Calculated properties

Within PET-OMat-S (machine-learned potential), AlB2-type CrB2 (space group P6/mmm) (-1.5% biaxial strain in the (0001) plane) is found to have a lowest optical phonon frequency at Γ (imaginary shown as negative) of 399.4 1/cm.